Computed values

Q: What does DFT-PBE give for the pyrite-type CdS₂ (001) surface (d_slab = 12.6 Å)?
A: The surface energy is 0.25 J m-2.

Q: What does DFT-PBE give for the rutile iridium dioxide (100) surface (d_slab = 4.5 Å)?
A: The surface energy is 1.76 J m-2.

Q: What does MACE-MPA-0 (machine-learned potential) give for the (001) surface of PaC2 (I4/mmm) (6.1 Å film)?
A: The surface energy is 1.81 J m-2.

Task: estimate the DFT-PBEsol result for the In₂Sc₃N₅ (100) surface (C2/m) (d_slab = 18.4 Å).
Answer: surface energy 2.46 J m-2

Task: estimate the DFT-PBEsol result for the FeB-type titanium monosilicide (001) surface (Pnma) (d_slab = 7.5 Å) (remark: doubtful: it includes the strain energy of another functional's geometry).
Answer: surface energy 2.68 J m-2

Q: What does DFT-PBEsol give for the (10-10) surface of wurtzite GaN (P63mc) (5.5 Å film)?
A: The surface energy is 1.62 J m-2.

Q: What does SevenNet-0 (machine-learned potential) give for the (11-20) surface of In3NAsSb (P3m1) (6.3 Å film)?
A: The surface energy is 0.21 J m-2.

Q: What does PET-MAD-S 1.6 (machine-learned potential) give for the (010) surface of CuAl3 (C2/m) (5.6 Å film)?
A: The surface energy is 1.19 J m-2.